1. 4H-SiC in P6₃mc, defect pair of oxygen incorporated on the carbon sublattice and sulfur incorporated on the carbon sublattice, most stable geometry for each charge state: HSE06 (remark: its two charges lie on unlike sites or axes; a charge isn't stable at this strain; not checked against measurements) transition level above the valence band top at +2% biaxial strain in the (001) plane (+2/+1) 2.428 eV
2. ordered Hf₀.₅Zr₀.₅O₂ in Pc, defect pair of nitrogen incorporated on the oxygen sublattice and scandium incorporated on the hafnium sublattice, ordered alloy, lowest-energy configuration for each charge state: HSE06 (remark: the supercell may bias an open shell's anisotropy; its two charges lie on unlike sites or axes; a charge isn't stable at this strain; not checked against measurements) transition level above the valence band top at +2% biaxial strain in the (001) plane (+1/0) 2.085 eV